Calculated properties

When HgCdSe2 (space group I-42d) is calculated with r2SCAN+rVV10, the elastic constant C11 is 63.0 GPa, the elastic constant C12 is 48.8 GPa, the elastic constant C13 is 49.0 GPa, the elastic constant C33 is 63.7 GPa, the elastic constant C44 is 20.6 GPa and the elastic constant C66 is 20.5 GPa.

When BaYMn2S5 (space group P4/mmm) is calculated with r2SCAN, the formation energy is -1.69 eV/atom.

When MoZnMg2N4 (space group I-42m) is calculated with r2SCAN, the volume is 12.6 A^3/atom.

We ran r2SCAN on K2ZrTiO5 (space group Cmc21) and found that its electron effective mass m* is 7.00 m₀.

When CuRh4Nb3 (space group Pmma) is calculated with r2SCAN, the Drude plasma energy ħΩ_p is 3.26 eV, the Fermi-surface rms average of v_F is 3.15 ×10⁵ m/s, the ρ_0 × λ is 15.8 ×10⁻¹⁶ Ω m², the minimum plasma frequency is 3.09 eV, the highest plasma frequency ω_p in any direction is 3.35 eV and the resistivity scaling figure of merit ρλ for the best axis is 14.6 ×10⁻¹⁶ Ω m².

When AlCuPdLa (space group R3m) is calculated with r2SCAN, the partial DOS of La 5d states at E_F per eV and La atom is 0.95, the partial DOS of La 4f states at E_F per eV and La atom is 0.098, the partial DOS of Pd 4d states at E_F per eV and Pd atom is 0.24, the partial DOS of Cu 3d states at E_F per eV and Cu atom is 0.13 and the partial DOS of Al 3p states at E_F per eV and Al atom is 0.80.

We ran r2SCAN+rVV10 on K2IF (space group P4/nmm) and found that its mean Bader basin volume V_Bader of K is 21.2 Å^3, its mean Bader basin volume V_Bader of I is 60.0 Å^3 and its mean Bader basin volume V_Bader of F is 17.6 Å^3.

We ran r2SCAN+rVV10 on C12H18CdN10O10P2 (space group P-1) and found that its 4d orbital population per Cd atom (occupied states) is 10, its VBM-referenced center of mass of the occupied Cd 4d partial DOS is -5.35 eV, its 2p orbital population per C atom (occupied states) is 2.8, its VBM-referenced center of mass of the occupied C 2p partial DOS is -4.87 eV, its 3p orbital population per P atom (occupied states) is 1.1 and its VBM-referenced center of mass of the occupied P 3p partial DOS is -5.04 eV.